Task: estimate the DFT-HSE06 result for a N interstitial (N_i) in α-Al2O3 in R-3c (charge 0, spin 1/2, about C1 symmetry, nucleus: Al with 6 O at 1.72 to 1.98 Å, 2.51 Å from the atom with the most spin).
Answer: ²⁷Al nuclear quadrupole coupling constant (NQCC) -15.5 MHz, EFG asymmetry parameter η 0.27, atomic spin population (Voronoi partitioning) 0.004 electrons, s-orbital spin population in the atom's PAW sphere 0.001 electrons, local p-channel spin population (PAW-sphere projection) 0.002 electrons and d-orbital spin population in the atom's PAW sphere 0.003 electrons